{"formula": "Ba₂BiF₂", "sg": "I4/mmm", "xc": "r2SCAN meta-GGA", "cell volume per atom [A^3/atom]": 28}